DFT results

CoPd₂Se₂ (Ibam); r²SCAN; nearest neighbours (Co–Se) 2.33 Å; nearest neighbours (Pd–Se) 2.49 Å
GaSnSe₃ (Cmc2₁); r²SCAN+rVV10; nearest neighbours (Ga–Se) 2.38 Å; nearest neighbours (Sn–Se) 2.76 Å
SrCa₃Pt (Pmn2₁); r²SCAN+rVV10; nearest neighbours (Ca–Pt) 2.77 Å; nearest neighbours (Sr–Pt) 2.95 Å
ZrMn₄Al₈ (I4/mmm); r²SCAN; nearest neighbours (Mn–Al) 2.54 Å; nearest neighbours (Zr–Al) 2.93 Å
PdTe₂ (Cmc2₁); r²SCAN+rVV10; nearest neighbours (Pd–Te) 2.70 Å
GaSnI₂Br (Cmcm); r²SCAN+rVV10; nearest neighbours (Sn–Br) 2.97 Å; nearest neighbours (Ga–Br) 3.07 Å; nearest neighbours (Sn–I) 3.15 Å
CdZnSn₂As₄ (I4̄); r²SCAN+rVV10; nearest neighbours (Zn–As) 2.47 Å; nearest neighbours (Sn–As) 2.61 Å; nearest neighbours (Cd–As) 2.63 Å
CuPt-ordered In₂AsP; r²SCAN+rVV10; nearest neighbours (In–P) 2.55 Å; nearest neighbours (In–As) 2.61 Å
NiC2O4 (P21/c); r²SCAN+U; nearest neighbours (C–O) 1.25 Å; nearest neighbours (Ni–O) 1.98 Å
Sc₃RuC₄ (Immm); r²SCAN; nearest neighbours (C–C) 1.42 Å; nearest neighbours (Ru–C) 2.22 Å; nearest neighbours (Sc–C) 2.35 Å
Ba₂Ti₃O₈ (C2/m); r²SCAN; nearest neighbours (Ti–O) 1.92 Å; nearest neighbours (Ba–O) 2.55 Å
Sr(SH)Cl (C2/m); r²SCAN+rVV10; nearest neighbours (H–S) 1.34 Å; nearest neighbours (Sr–Cl) 2.90 Å
Ti4MoC4 (I4/m); r²SCAN; nearest neighbours (Ti–C) 2.05 Å; nearest neighbours (Mo–C) 2.13 Å
InZrS₂ (P3m1); r²SCAN+rVV10; nearest neighbours (Zr–S) 2.56 Å; nearest neighbours (In–S) 2.83 Å